DFT results

compound, symmetry, system, method, remark, result
Mg2Pb4S5Se, "Pmm2, no. 25", "neutral Pb on the Mg site (next to 4 S and 2 Se), 24-atom supercell", LC-ωPBE, -, calculated widest gap near the Fermi level 4.759 eV; calculated gap between filled and empty levels 4.759 eV
(110)-oriented Ir2AuZn3 surface, "P4/mmm, no. 123", t_film = 4.4 Å, PET-MAD-S 1.6 (machine-learned potential), -, surface energy 1.51 J/m²
(010)-oriented ZnBi2F8 surface, "C2/m, no. 12", t_film = 3.7 Å, hybrid DFT (HSE06), -, mean distance to the nearest neighbour 2.061 Å; distance between the film's outermost nuclei 2.675 Å; shortest distance between two atoms 1.946 Å
NiAs-type AlAs, P63/mmc, "Cr substituting for Al, 1 in 18", hybrid DFT (HSE06), doubtful: it includes the strain energy of another functional's geometry, substitution energy -0.16 eV
Ca2Pd4Ge3Si, "C222, no. 21", "La-for-Ca substitution, 1 of 6 replaced", hybrid DFT (HSE06), -, substitution energy -1.18 eV
ScV2, I4/mmm, "(110) surface, 6.7 Å film", DFT (r2SCAN), -, work function 4.03 eV
Ag4GaSn, C2/m, -, hybrid DFT (HSE06), -, density of states within about 0.4 eV of the Fermi level 0.260 states/eV per atom
KCrS2, "R3m, no. 160", "neutral O interstitial defect, 28-atom supercell", DFT (r2SCAN), -, largest shift of a host atom 0.233 Å
Sb6S4Te5, "C2/m, no. 12", "2D sheet, 1L nanosheet", MS-B86bl, -, ionization potential 5.21 eV
Sc2HfRu3, P-3m1, -, HISS, -, density of states within about 0.4 eV of the Fermi level 0.414 states/eV per atom
MgCuAs, P3m1, "neutral Cu vacancy (10-fold site), 54-atom cell", HSE12s, "doubtful: the average over energy may be far from the value at the Fermi level itself, and can even change the other way", density of states within about 0.4 eV of the Fermi level 0.053 states/eV per atom
NbRuRhAl, P4mm, -, hybrid DFT (HSE06), doubtful: it includes the strain energy of another functional's geometry, energy of formation -0.81 eV per atom
NiCu8Ga6, "R-3, no. 148", -, PET-OMat-S (machine-learned potential), without LO-TO splitting, top optical phonon 239 cm⁻¹
RuPtNi2, "P4/mmm, no. 123", "Fe-for-Pt substitution, 1 of 8 replaced", DFT (r2SCAN), -, lattice constant a 2.626 Å; lattice constant c 7.191 Å; mean distance from the doped site to its 12 nearest neighbours 2.595 Å; change in volume per atom -0.690 %
V13W3, "Amm2, no. 38", -, hybrid DFT (HSE06), -, density of states within about 0.4 eV of the Fermi level 1.131 states/eV per atom
Pd3Au8, C2/m, "neutral Pd vacancy (next to 11 Au and 1 Pd), 33-atom cell", r2SCAN+D3(BJ)-ATM, -, density of states within about 0.4 eV of the Fermi level 0.300 states/eV per atom